{"compound": "Ca6Cu2Sn7", "space_group": "C2/m", "method": "r²SCAN", "N_3d(E_F) of Ca in states/(eV·Ca atom)": 0.21, "N_3d(E_F) of Cu in states/(eV·Cu atom)": 0.11, "N_5s(E_F) of Sn in states/(eV·Sn atom)": 0.030, "N_5p(E_F) of Sn in states/(eV·Sn atom)": 0.31}
{"compound": "LaSn₃", "space_group": "P6₃/mmc, no. 194", "method": "r²SCAN", "N_5d(E_F) of La in states/(eV·La atom)": 0.64, "N_4f(E_F) of La in states/(eV·La atom)": 0.18, "N_5s(E_F) of Sn in states/(eV·Sn atom)": 0.059, "N_5p(E_F) of Sn in states/(eV·Sn atom)": 0.36}